tetragonal Hg3La2 [I4/mmm] by r2SCAN meta-GGA => B0 57 GPa
Mg2FeNb2O8 [C2/c] by r²SCAN+U => B0 143 GPa
La4CoSn [C2/m] by r2SCAN meta-GGA => B0 41 GPa
tetragonal KSr8 [I4/mmm] by r2SCAN meta-GGA => B0 11 GPa
orthorhombic Ba2CoCu2O7Y [Ima2] by r2SCAN meta-GGA => B0 103 GPa
Mg4Zr3 [R-3m] by r2SCAN meta-GGA => B0 57 GPa
tetragonal MgPd2Y2 [P4/mbm] by r2SCAN meta-GGA => B0 81 GPa
trigonal As2Mg2Sr [P-3m1] by r²SCAN+rVV10 => B0 53 GPa
Ta2Te3 [C2/m] by r²SCAN+D4 => B0 39 GPa
orthorhombic lanthanum monogermanide (LaGe) [Cmcm] by r2SCAN meta-GGA => B0 67 GPa
rhombohedral BrLa5Te4 [R-3m] by r²SCAN+rVV10 => B0 60 GPa
hexagonal tripotassium bismuthide [P6_3/mmc] by r²SCAN+rVV10 => B0 13 GPa